Calculated properties

r²SCAN+rVV10 with HSE06 band edges gives an orthorhombic Na3AgO2(110)/monoclinic Ga2O3(100) junction a valence band discontinuity ΔEv (positive if higher in the film) of 2.51 eV and a conduction band discontinuity ΔEc (positive if higher in the film) of 0.640 eV.
r²SCAN+rVV10 predicts that cubic SrHg(100) on top of cubic YSe(100), coincidence cell 2 has a work of separation W_sep of 0.981 J m-2, a shortest film–substrate distance of 3.18 Å and a contact potential across the interface of 1.29 eV.